DFT results

Q: What does PBEsol give for the band of the Si-Br stretch of Br bonded to Si (mixed with the motion of the slab's own bonds; 8 modes per cell) on Si(100)-(2×1)-Br phase with all dimers doubly occupied as Br–Si–Si–Br (1.2 nm² supercell) (remark: not checked against measurements; less sure, as it couples to atoms that were held)?
A: The integrated IR absorption intensity per cell, polarised along the surface normal is 47 km/mol.

Q: What does r²SCAN+rVV10 give for the band of the twist of SiH2 bonded to two O (one mode per cell) at the reacting site after the step O-SiH3* + H2O → O-SiH2(OH)* + H2 (earlier: SiH3(NiPr2) binds at O-H and loses NiPr2 as HNiPr2) on α-cristobalite SiO2(101) with 4.9 single silanols per nm² (1.6 nm² cell) (remark: not checked against measurements; the product may have lower forms)?
A: The integrated IR absorption intensity per cell, polarised along the surface normal is 2.9 km/mol.